{"compound": "W self-diffusion along the Σ17 (530)[001] symmetric tilt grain boundary in bcc W", "method": "RPBE", "remark": "the same calculation in r2SCAN missed its lab check", "Q ∥ [001] (incl. any defect formation) [eV]": 2.62, "Q ∥ [3-50] (incl. any defect formation) [eV]": 2.62, "minimum activation energy over directions, referenced to bulk diffusion [eV]": -2.25}
{"compound": "hydrogen diffusion in bulk face-centered cubic silver", "method": "GGA-PBEsol", "remark": "the same calculation in r2SCAN missed its lab check", "diffusion activation energy Q, including any defect formation [eV]": 0.25}